| Compound | Symmetry | System | Theory | Remark | Result |
|---|---|---|---|---|---|
| ZrSiO4 | I41/amd, no. 141 | aluminum-on-silicon substitution next to an oxygen monovacancy, charge +2, spin 1/2, about C1 symmetry, nucleus: Si with 4 O at 1.61 to 1.68 Å, 3.31 Å from the atom with the most spin | r2SCAN on HSE06 geometries | the isotropic part lacks core polarization | ²⁹Si isotropic hyperfine coupling constant 1.60 MHz; ²⁹Si dipolar hyperfine coupling T (A∥ = a_iso + 2T) -0.40 MHz |
| reaction of HCl with Ga(OH)F(H2O)–NHGa(OH)2(H2O) (model compound for GaN) that cleaves the Ga–N linkage in aqueous solution | - | 3 further explicit waters, etchant at 1 mol/L, its parts already together, a path on which the metal first binds the new group | r2SCAN-D4/SMD//B3LYP-D4 | this method missed its lab check; the metal has fewer neighbors than in many solids, so may react far more easily than its film; the metal may hold too few waters; ωB97M-V's barriers on metals are below measured ones; forms with a further bridge, which can be much lower, were left out | Gibbs free energy barrier at 25 °C (largest rise from the reactants or any preceding minimum) 55.1 kJ mol⁻¹; log10 k (Eyring, per bond, k in s⁻¹, 25 °C, 1 M preassociated etchant) 3.1 |
| zinc-blende SiGe | - | niobium-on-silicon substitution, an ordered alloy, in its lowest form at each charge | HSE06 | not checked against measurements | isotropic elastic dipole in charge state -1 with the Fermi level at the VBM (positive for lattice expansion) 6.2 eV |
| w-AlN | - | hafnium-on-aluminum substitution next to an aluminum monovacancy, charge 0, spin 1, about Cs symmetry, nucleus: Al with 4 N at 1.87 to 1.89 Å, 1.89 Å from the atom with the most spin, mean of 2 alike | HSE06 | - | quadrupole coupling constant C_Q(²⁷Al) 4.07 MHz; electric field gradient asymmetry parameter 0.58; net unpaired spin inside the atomic Voronoi polyhedron 0.003 electrons; PAW-sphere s spin population of the atom -0.003 electrons; p-orbital spin population in the atom's PAW sphere -0.005 electrons; atomic d spin population ρ_d (PAW sphere) 0.005 electrons |
| one Sr atom on free-standing monolayer 1T-HfS2 with one S vacancy in the upper face | - | at the transition state for passing through | r2SCAN+rVV10 | the path didn't fully converge | sheet distortion energy (E_dist) 4.20 eV |
| freestanding anatase-phase (I41/amd) TiO2 nanosheet with (101) faces and 6 cation layers | - | 2×1 cell, bare, doped with 1 Al for Ti and 1 F for O per 39 Å² cell, dopants in the outermost cation layer | r2SCAN+rVV10 | not checked against measurements | solution energy (taking up corundum and HF and giving off rutile TiO2 and H2O) -0.622 eV per Al; Δ(E_vac,near − E_vac,far) on doping (faces near to and far from the dopants) 0.09 eV |
| SiH3CH3* → CH3* + SiH3* on silicon-terminated tetragonal MoSi2(112) with 8.1 preadsorbed Cl/nm² | - | 1.24 nm² cell | RPBE//rev-vdW-DF2 | the surface itself rearranges; the layer has a lower arrangement that the search missed; the layer rearranges into a higher form than its reference, and a lower one may exist; may include a further rebuilding of the surface; the reactant is unbound in this method, so this means little | intrinsic activation energy of the surface step, from the adsorbed reactant 3.43 eV |
| germanium–oxygen bond rupture by H2O2 in water, with the oxygen–oxygen bond preserved, for the GeF3–OSi(OH)3 cluster representing germanium silicate | - | 3 further explicit waters, etchant at 1 mol/L, associative path | ωB97M-V/C-PCM//B3LYP-D4 | this method missed its lab check; counts from a minimum that may not be reached | ΔG‡(25 °C, largest rise from reactants or any earlier minimum, incl. off-path) 49.1 kJ mol⁻¹; log10(k_Eyring/s⁻¹) per bond at 25 °C with 1 mol/L etchant 4.2 |
| zinc-blende GaAs | - | technetium-on-gallium substitution, net spin 1 μB at charge +1 and 0 μB at charge 0 | HISS | such values missed their lab check | photon energy of vertical emission on electron capture at charge +1, if radiative 1.43 eV; vertical optical transition energy for electron ionization at q = 0 1.59 eV; vertical transition energy for radiative hole capture, initial charge state 0 0.13 eV; Franck-Condon photoionization energy for hole release from charge +1 0.29 eV |
| B segregated to the coincidence interface between Rh(111) and Ti(0001) | - | one solute atom per 1.00 nm², matched at 16:13 surface cells, rotated by 13.9°, Ti strained by 1.6% and 1.6% | r²SCAN | not checked against measurements; an idealized interface, with no sites tried inside the Ti; a lower structure may exist; a lower, rearranged form on a fracture surface isn't counted; the conductor would break within itself first | energy to move a solute from an interstitial site in bulk Rh to the Rh fracture surface (negative if bound) -0.34 eV |
| gas-phase protolysis Sc(MeCp)3 + HI → Sc(MeCp)2I + MeCpH | - | MeCpH: 1-methylcyclopentadiene | ωB97X-D3(BJ) | - | newly formed Sc–I bond distance in product 1 2.74 angstrom; Sc-I Mayer BO (bond formed, product 1) 0.95; q_Sc (Hirshfeld, product 1) 0.39 e; new H–C bond length in the second product 1.11 angstrom; second-product Mayer bond order for the newly created H–C bond 0.92 |
| isolated Hf adatom at a close-packed step edge of W(110) | - | - | PBEsol | the same calculation in r2SCAN+rVV10 missed its lab check on metal adatoms | adsorption energy at the base of the step, with respect to an isolated atom (negative means binding) -7.967 eV |
| a-InZnO (In:Zn = 1:5) | - | O atom (bonded to 4 Zn; 3.22 Å from the defect) at an O vacancy (charge +2; the missing O was bonded to 4 Zn; nearest metals Zn at 2.0 Å, Zn at 2.1 Å, Zn at 2.3 Å, Zn at 2.5 Å and Zn at 3.3 Å) | r²SCAN | such values missed their lab check; a learned potential made the glass; includes a lasting rearrangement of the glass | C_Q(¹⁷O) -2.21 MHz; quadrupolar asymmetry parameter η_Q 0.36 |
| the aqueous conversion of [Cr(C2HO4)(H2O)4]²⁺ (octahedral, quartet, ligand bound by 2 carboxyl O, protonated at carboxyl O) to [Cr(C2HO4)(H2O)5]²⁺ (octahedral, quartet, ligand bound by 1 carboxyl O, protonated at carboxyl O) | - | balanced by liquid water; ligand, in any protonation state: oxalate | r2SCAN-D4/SMD//B3LYP-D4 with no outer waters | not checked against measurements | standard free energy change ΔG° at 25 °C -3.1 kJ mol⁻¹ |
| clean (110) surface of AlSb | - | reaction Ga(CH3)3(g) → Ga(CH3)2* + CH3* (dissociative adsorption; Ga(CH3)2 goes to the Sb atom and CH3 to the Al atom) at two bonded surface atoms (bare Al and bare Sb), 1.61 nm² cell | r2SCAN+rVV10 | - | ZPE(product) − ZPE(separated reactants) 0.04 eV |
| rutile TiO2 | - | osmium-on-titanium substitution, charge +3, spin 1/2, about D2h symmetry, nucleus: O with 3 Ti at 1.93 to 2.00 Å, 3.5 Å from the atom with the most spin, mean of 4 alike | HSE06 | - | oxygen-17 hyperfine interaction tensor eigenvalue closest to zero 0.55 MHz; ¹⁷O HFC principal value A_ii (second largest in magnitude) 0.59 MHz; oxygen-17 hyperfine interaction tensor eigenvalue farthest from zero -1.53 MHz; core-polarization contribution to the ¹⁷O isotropic hyperfine coupling constant 0.41 MHz |
| Ag | Fm-3m | in shear on (001) along [110], other stresses relaxed | r²SCAN | not checked against measurements; in r2SCAN an instability sets in before the peak | shear strain (engineering) at peak stress 21 % |
| Pt2Si | I4/mmm, no. 139 | brittle cleavage parallel to the (110) crystallographic plane, with a stepped cut in a cell of 5.58 × 5.96 Å | r²SCAN | not checked against measurements | relaxed work of separation W_sep for the lowest-energy structure found with r2SCAN (both surfaces combined) 3.47 J m-2 |
| Ta2C | P-3m1, no. 164 | magnesium-on-tantalum substitution | r²SCAN | - | net Bader charge of magnesium 1.62 e; Mg magnetic moment 0 μ_B; relaxation volume ΔV_rel 0.6 Å³; closest Mg-C contact 2.29 angstrom |
| wurtzite GaN with 12.5% Zn and 12.5% Ge on the cation sublattice | - | stress-free, one quasi-random Ga36Zn6Ge6N48 cell | r2SCAN+rVV10 | - | mean basal-plane Born effective charge of N (⊥ c) -2.62 e; mean Z*_∥(N), parallel to c -2.75 e |
| a-Al3O3N | - | one N2 molecule, at one cell's bottleneck, in a ring of 5 Al, 2 N and 3 O atoms, centred 2.01 Å from the nearest atom of the undisturbed glass, closest contact N to O 2.15 Å | PBE0-D3(BJ) on r2SCAN+rVV10 geometries | not checked against measurements; a learned potential made the glass; bonds of the glass change; for the intact gas, which may also react with the glass; the gas is partly an ion, which semilocal DFT favours; a lower path may be missing | permeation barrier (highest point on the lowest-barrier path through the glass, relative to the free gas) 5.52 eV; diffusion energy barrier ΔE_diff (top of the easiest pathway through the glass, with the lowest-energy site as zero) 3.41 eV |
| B3 AlAs | - | germanium-on-arsenic substitution, charge +1, 2 unpaired electrons | r²SCAN | rough, as its electronic state depends on the k-points; sensitive to a small gap between the defect's levels | on-site spring constant k_min of germanium in the most compliant direction 5.5 eV/Å²; middle eigenvalue of the on-site force-constant matrix of Ge 5.5 eV/Å²; on-site force constant of Ge along the stiffest direction 10.8 eV/Å² |
| β-Ga2O3 | C2/m, no. 12 | chlorine-on-oxygen substitution next to a lithium-on-gallium substitution, charge +1, spin 1, on the Ga site with 4 O at a mean 1.84 Å and the O site with 3 Ga at a mean 1.91 Å, about Cs symmetry, nucleus: Ga with 4 O at 1.81 to 1.86 Å, 3.26 Å from the atom with the most spin | HSE06 | the isotropic part lacks core polarization | A_iso(⁶⁹Ga) -22.4 MHz; ⁶⁹Ga anisotropic hyperfine parameter b (A∥ = a + 2b) 0.42 MHz |
| NiSi | Pnma, no. 62 | interstitial carbon (C_i) diffusion, in the slowest direction, along [010] | r2SCAN+rVV10 + harmonic transition-state theory on rescaled r2SCAN geometries and vibrations | not checked against measurements; one hop wasn't confirmed by a DFT saddle, so a barrier may be higher; reaching this path from the most stable site may cost more | log₁₀ D (D in m²/s) at 100 °C -21.3; log₁₀ D (D in m²/s) at 400 °C -14.6; log₁₀ D (D in m²/s) at 800 °C -11.5; activation energy for diffusion from the Arrhenius slope at 400 °C 1.12 eV; log10 D_0 (D_0 in m²/s, T = 400 °C) -6.2 |